Compound, Symmetry, System, Method, Remark, Result
amorphous ternary oxide containing indium and gallium in a mole ratio of 1 to 1, -, "O atom (neighbours Ga at 1.88 Å (which has 4 O), In at 2.05 Å (4 O), In at 2.13 Å (5 O)), defect-free, melt-quenched sample 7, broadened by 1 eV, energy scale aligned to the experimental peak of ZnO", r²SCAN with a full core hole, not checked against measurements; a learned potential made the glass, O K-edge absorption cross section at the 1st of 2 peaks 1.28 Mb; σ_abs at O K-edge peak 2 of 2 0.78 Mb
zinc-blende InP, F-43m, "pair made of a Se substitutional on P and the H interstitial (Se_{P}–H_{i}), charge 0, C3v symmetry, local vibrational mode: the 2nd highest of 2 found about its light atoms, a bend or wag of H across its bond to In, 2-fold degenerate", HSE06 at r²SCAN's lattice, -, "harmonic mode frequency ω (64-site supercell, Brillouin zone sampled at one point) 661 cm^-1"
am-In2O3, -, "O atom (bonded to 4 In; 3.11 Å from the defect) at an O vacancy (charge 0; the missing O was bonded to 4 In; nearest metals In at 1.9 Å, In at 2.1 Å, In at 2.3 Å, In at 2.8 Å and In at 3.9 Å)", r2SCAN, not checked against measurements; a learned potential made the glass; the structure isn't a minimum in HSE06; it may ionize in a larger cell; with the core hole its sign may differ, initial-state O 1s core-level shift (CLS) from the mean O binding energy in the defect-free film -0.18 eV; initial-state O 1s core-level binding energy shift relative to the same atom in the defect-free structure 0.15 eV
diamond cubic Si, Fd-3m, "interstitial Ru, net spin 1 μB at charge +1 and 2 μB at charge 0", DD-r²SCAN, "from an extrapolated curve; such barriers missed their lab check, and real ones can be far lower", "classical hole trapping barrier from configuration-coordinate potential energy curves, defect charge 0 before capture 0.02 eV"
amorphous ternary oxide containing gallium and zinc in a mole ratio of 2 to 1, -, "O atom (bonded to 2 Ga and 2 Zn; 3.58 Å from the defect) at an O vacancy holding one H (charge +1; as H on metal; the missing O was bonded to 3 Ga; nearest metals Ga at 1.8 Å, Ga at 1.9 Å, Ga at 2.9 Å, Ga at 3.5 Å and Zn at 3.5 Å)", r2SCAN, "not checked against measurements; a learned potential made the glass; without the cell's charged background, about 0.2 eV higher per unit of positive charge; with the core hole its sign may differ", initial-state O 1s core-level shift (CLS) from the mean O binding energy in the defect-free film 0.35 eV; initial-state O 1s core-level binding energy shift relative to the same atom in the defect-free structure 0.07 eV
α-cristobalite SiO2(101) with a single-silanol density of 4.9 nm⁻², -, "reaction O-Si(OH)(OEt)2* + H2O → O-Si(OH)2(OEt)* + EtOH (co-reactant's ligand exchange; following O-H* + Si(OEt)4 → O-Si(OEt)3* + EtOH and then O-Si(OEt)3* + H2O → O-Si(OH)(OEt)2* + EtOH; the grafted Si is bonded to one O of the surface), lateral cell size 1.63 nm²", transition-state theory on HSE06-D3(BJ)//r²SCAN+rVV10 with a CCSD(T) cluster correction, r2SCAN+rVV10 missed its lab check on barriers; a higher saddle may lie on the way, common logarithm of the reaction rate in s⁻¹ per open site under 1 Torr of reactant gas at 100 °C -8.1; common logarithm of the reaction rate in s⁻¹ per open site under 1 Torr of reactant gas at 200 °C -6.2; common logarithm of the reaction rate in s⁻¹ per open site under 1 Torr of reactant gas at 300 °C -5.0; common logarithm of the reaction rate in s⁻¹ per open site under 1 Torr of reactant gas at 400 °C -4.1; common logarithm of the rate coefficient in s⁻¹ for reaction from the adsorbed state at T = 100 °C -6.2; common logarithm of the rate coefficient in s⁻¹ for reaction from the adsorbed state at T = 200 °C -2.4
Ta/Ru(10-10) (single adatom), -, -, transition-state theory on PBEsol, the same calculation in r2SCAN+rVV10 missed its lab check on barriers, jump rate per path in the next-easiest direction after the easiest at 25 °C 1.6e-12 s⁻¹; jump rate per path in the next-easiest direction after the easiest at 100 °C 1e-07 s⁻¹; jump rate per path in the next-easiest direction after the easiest at 250 °C 0.032 s⁻¹; jump rate per path in the next-easiest direction after the easiest at 400 °C 34 s⁻¹
dissociation of adsorbed Al(CH3)3Cl into adsorbed Al(CH3)3 and Cl on W(110), -, -, RPBE//rev-vdW-DF2, "a bond is so stretched that an adsorbate may be little more than its pieces; only an estimate, as no saddle converged; further bonds break past the saddle", activation energy from the adsorbed reactant 0.24 eV
C on Hf's site near the interface of monoclinic HfO2(001) on amorphous SiO2, -, "interface 2 + 0.4 Å into m-HfO2, 7 oxygen neighbours", r2SCAN, one site in one model; one charge is only metastable; includes a wider rearrangement of the stack; the same calculation in HSE06 missed its lab check, (0/-1) charge transition level above the VBM of monoclinic HfO2 4.62 eV
Si–Si bond cleavage by water in the Si cluster model SiH(SiH3)2-SiH3 in the aqueous phase, -, "no-adduct direct mechanism, +1 explicit H2O, neat water", LC-ωPBE-D3(BJ)/SMD//B3LYP-D4, this method missed its lab check; a structure keeps a stray imaginary mode, "Gibbs free energy of the TS relative to separated reactants, Si-O formation with Si-Si cleavage and H transfer, at 25 °C 176.8 kJ mol⁻¹"
1L WSe2 covered by amorphous Al2O3, -, O atom (bonded to 2 Al at 1.74 to 1.84 Å with an angle of 106°; 0.0 Å from the defect's centre; 1.4 Å into the amorphous Al2O3 from the interface) at an O dangling bond (backed by one Al) (charge -1; 1.4 Å into the amorphous Al2O3 from the interface) in a stack, PBEsol ΔSCF on HSE06+D3(BJ) geometries, atoms' shifts narrowly missed their lab check; one small model of the interface; includes a wider rearrangement of the stack; a bond of the stack has broken, ΔEB(O 1s) relative to the same atom in the defect-free system -1.88 eV; initial-state component of the O 1s CLS vs. the same atom in the defect-free cell -1.29 eV; final-state relaxation contribution to the O 1s BE shift vs. the same atom with no defect -0.59 eV
the reaction Ti(N(CH3)2)2Cl2* → Ti(N(CH3)2)2Cl* + Cl* on Al-terminated Al3Ti(110) precovered with 17.1 H per nm², -, 1.4 nm² cell, optB88-vdW//rev-vdW-DF2, "the same calculation in rev-vdW-DF2 missed its lab check on clean surfaces' barriers; the layer rearranges into a higher form than its reference, and a lower one may exist; the barrier may be far too high, as the path may not begin at the reactant's lowest pose; the search may have missed a lower arrangement of the layer", activation energy from the adsorbed reactant 0.55 eV